Computed values

According to DD-PBE0 on HSE06 geometries, Al on Zr's site next to F on O's site in HfZrO4 (Pc) (polar orthorhombic phase, Hf and Zr in alternate (001) planes, charge -1, spin 1/2, on the O site with 1 Hf and 2 Zr at a mean 2.11 Å, about C1 symmetry, nucleus: Hf with 7 O at 2.05 to 2.28 Å, 3.29 Å from the atom with the most spin) has a site spin magnetisation (Voronoi-cell integration) of 0.107 electrons.
At the DFT-PBEsol level, the molybdenum adatom on the silicon-terminated (101) face of MoSi2 in the C11b structure (ideal cut, lowest-energy termination) (remark: the same calculation in r2SCAN missed its lab check on pure metals' adatoms; this ideal face wouldn't be stable in equilibrium; may not be converged with the cell's size) shows a total activation energy of diffusion (E_form + E_mig) in the [010] direction, stoichiometric crystal at 300 °C of 3.00 eV.
At the HSE06 + one-dimensional multiphonon theory level, Ni on B's site in BN (F-43m) (net spin 2 μB at charge -1 and 1 μB at charge -2) (remark: such values missed their lab check badly, and real capture can be far faster) shows an electron capture cross section by direct multiphonon emission at 300 K for the defect in charge state -1 of 7.9e-18 cm², an electron capture cross section by direct multiphonon emission at 150 K for the defect in charge state -1 of 1.2e-18 cm², an electron capture cross section by direct multiphonon emission at 450 K for the defect in charge state -1 of 1.9e-17 cm², a Cn (300 K, direct multiphonon capture, defect charge q = -1 before capture) of 1.4e-10 cm³/s and a thermal activation energy of σn near 300 K, electron capture at q = -1 of 0.06 eV.
At the DFT-r2SCAN level, copper diffusing by the vacancy mechanism in Ru2Al3 (I4/mmm, #139) (on Ru's site, paired with a vacancy of Ru) (remark: not checked against measurements) shows a solute–vacancy binding energy (positive = attractive) of 0.34 eV.
According to r2SCAN+rVV10//rev-vdW-DF2, the sublimation 1/2 In2(C4H11OSi)2(CH2SiMe3)4(s) → InC12H33OSi3(g) (C4H11OSi has SMILES C[Si](C)(C)C[O-], CH2SiMe3 has SMILES C[Si](C)(C)[CH2-]) (molecular crystal, space group P-1, 2 formula units per primitive cell, hypothetical packing copied from the Ga analogue) (remark: the same calculation in rev-vdW-DF2 missed its lab check on differences between like compounds) has a sublimation energy excluding zero-point and thermal contributions of 194.4 kJ/mol and a heat of sublimation at 298 K of 189.5 kJ/mol.
At the rev-vdW-DF2 level, Ru(C2H4)F4(ads) on RuAl(110) with Al/Ru termination (remark: this method missed its lab check; some starts fell apart, so it may be short-lived) shows a ΔE_form (ref. Ru(s), CH4(g), HF(g), H2(g)) of 0.37 eV.
According to PW6B95-D3(BJ)//ωB97X-D3(BJ), the vapor-phase conversion of ZrCl4 to Zr(CH3CH(CH3)O)Cl3 by protonolysis with CH3CH(CH3)OH (byproduct HCl) (remark: the same calculation in ωB97M-V missed its lab check on transition metals' reaction enthalpies) has a ΔrH(298 K) of -10.8 kJ/mol.
At the DFT-r2SCAN level, rhenium diffusing by the vacancy mechanism in RuSi (Pm-3m, #221) (on Si's site, paired with a vacancy of Si) (remark: not checked against measurements; may not be converged with the cell's size) shows a solute–vacancy binding energy (positive = attractive) of 0.24 eV.
According to PBEsol on r2SCAN+rVV10 geometries, indium- and tungsten-doped TiO2 anatase (2 In and 1 W in place of titanium in 16 formula units) (lowest arrangement found, stress-free, space group C2, the ideal anatase cell's axes a ≤ b) (remark: this method missed its lab check) has an optical dielectric constant along the a axis of 6.33, a high-frequency dielectric constant along b of 6.33 and a c-axis electronic dielectric constant of 5.81.
At the DFT-HSE06 level, Sn on Zn's site near the interface of amorphous Al2O3 on amorphous InGaZn4O7 (2.7 Å into the amorphous InGaZn4O7 from interface 2, at a site bonded to 4 O) (remark: one site in one model; the glass itself may hold the carrier; not converged with the cell's size; this method missed its lab check) shows a trap energy ET − EV for the +2/0 transition, with respect to the a-InGaZn4O7 valence band of 2.33 eV, a CTL (+2/0) depth below the a-InGaZn4O7 CBM of 0.14 eV, a trap energy ET − EV for the +2/0 transition, with respect to the a-Al2O3 valence band of 2.51 eV and a CTL (+2/0) depth below the a-Al2O3 CBM of 2.93 eV.
At the r2SCAN + T-matrix level, carbon substituting for magnesium (C_Mg) in periclase (MgO) (charge +2, C relaxed off the site) (remark: not checked against measurements; the defect's scattering is probably a little low; a charged defect's resonance can depend on the cell's size) shows a lowest resonance frequency of phonon scattering from scattering phase shifts, sharp and broad resonances alike of 5.8 THz.
At the HSE06 on r2SCAN geometries level, an O atom (bonded to 1 In and 3 Ga; 2.77 Å from the defect) at interstitial H (charge -1; as H on metal; nearest metals Ga at 1.6 Å, In at 2.1 Å, Ga at 2.8 Å, Ga at 2.8 Å and Ga at 2.8 Å) in amorphous indium-gallium oxide (1:2 In:Ga) (remark: such values missed their lab check; a learned potential made the glass; usually not the lowest form at this charge) shows a NQCC C_Q for ¹⁷O of -2.13 MHz.